First-principles data

With binary-encounter-Bethe (BEB) theory on G0W0 levels//ωB97X-D3(BJ), we obtain for gaseous RhCp(PMe3) (name: (cyclopentadienyl)(trimethylphosphine)rhodium) (remark: not checked against measurements; a ground state's spin is unsure) a k_iz (Maxwellian, T_e = 2 eV) of 3e-15 m³/s, a k_iz (Maxwellian, T_e = 3 eV) of 1.5e-14 m³/s, a k_iz (Maxwellian, T_e = 5 eV) of 6.9e-14 m³/s and a k_iz (Maxwellian, T_e = 10 eV) of 2.9e-13 m³/s.
With binary-encounter-Bethe (BEB) theory on G0W0 levels//ωB97X-D3(BJ), we obtain for gaseous Rh(CO)4 (name: tetracarbonylrhodium) (remark: not checked against measurements) a k_iz (Maxwellian, T_e = 2 eV) of 6.5e-16 m³/s, a k_iz (Maxwellian, T_e = 3 eV) of 4.1e-15 m³/s, a k_iz (Maxwellian, T_e = 5 eV) of 2.3e-14 m³/s and a k_iz (Maxwellian, T_e = 10 eV) of 1.1e-13 m³/s.
Calculations on gaseous AlMeBr2 (name: dibromo(methyl)aluminium) with binary-encounter-Bethe (BEB) theory on G0W0 levels//ωB97X-D3(BJ) (remark: not checked against measurements) yield a k_iz (Maxwellian, T_e = 2 eV) of 3.8e-16 m³/s, a k_iz (Maxwellian, T_e = 3 eV) of 3.4e-15 m³/s, a k_iz (Maxwellian, T_e = 5 eV) of 2.3e-14 m³/s and a k_iz (Maxwellian, T_e = 10 eV) of 1.1e-13 m³/s.
Calculations on gaseous Ag(C2H4) (name: (ethylene)silver) with binary-encounter-Bethe (BEB) theory on G0W0 levels//ωB97X-D3(BJ) (remark: not checked against measurements) yield a k_iz (Maxwellian, T_e = 2 eV) of 1.5e-15 m³/s, a k_iz (Maxwellian, T_e = 3 eV) of 6.3e-15 m³/s, a k_iz (Maxwellian, T_e = 5 eV) of 2.6e-14 m³/s and a k_iz (Maxwellian, T_e = 10 eV) of 1e-13 m³/s.
With binary-encounter-Bethe (BEB) theory on G0W0 levels//ωB97X-D3(BJ), we obtain for gaseous Ir(PF3)4 (name: tetrakis(trifluorophosphine)iridium) (remark: not checked against measurements) a k_iz (Maxwellian, T_e = 2 eV) of 5.5e-16 m³/s, a k_iz (Maxwellian, T_e = 3 eV) of 4e-15 m³/s, a k_iz (Maxwellian, T_e = 5 eV) of 2.6e-14 m³/s and a k_iz (Maxwellian, T_e = 10 eV) of 1.5e-13 m³/s.
With binary-encounter-Bethe (BEB) theory on G0W0 levels//ωB97X-D3(BJ), we obtain for gaseous Pt(MeCp) (name: (methylcyclopentadienyl)platinum) (remark: not checked against measurements) a k_iz (Maxwellian, T_e = 2 eV) of 2.1e-15 m³/s, a k_iz (Maxwellian, T_e = 3 eV) of 1.1e-14 m³/s, a k_iz (Maxwellian, T_e = 5 eV) of 5.2e-14 m³/s and a k_iz (Maxwellian, T_e = 10 eV) of 2.1e-13 m³/s.
With binary-encounter-Bethe (BEB) theory on G0W0 levels//ωB97X-D3(BJ), we obtain for gaseous SiF2(NiPr2) (name: (diisopropylamido)difluorosilicon) (remark: not checked against measurements) a k_iz (Maxwellian, T_e = 2 eV) of 4.7e-16 m³/s, a k_iz (Maxwellian, T_e = 3 eV) of 3.8e-15 m³/s, a k_iz (Maxwellian, T_e = 5 eV) of 2.7e-14 m³/s and a k_iz (Maxwellian, T_e = 10 eV) of 1.5e-13 m³/s.
Calculations on gaseous CoClBr (name: bromochlorocobalt) with binary-encounter-Bethe (BEB) theory on G0W0 levels//ωB97X-D3(BJ) (remark: not checked against measurements) yield a k_iz (Maxwellian, T_e = 2 eV) of 2.3e-16 m³/s, a k_iz (Maxwellian, T_e = 3 eV) of 2.1e-15 m³/s, a k_iz (Maxwellian, T_e = 5 eV) of 1.5e-14 m³/s and a k_iz (Maxwellian, T_e = 10 eV) of 7.5e-14 m³/s.
Calculations on gaseous PtO (name: platinum monoxide) with binary-encounter-Bethe (BEB) theory on Hartree-Fock orbitals with an ωB97M-V threshold (remark: not checked against measurements) yield a k_iz (Maxwellian, T_e = 2 eV) of 1.9e-16 m³/s and a k_iz (Maxwellian, T_e = 5 eV) of 9.9e-15 m³/s.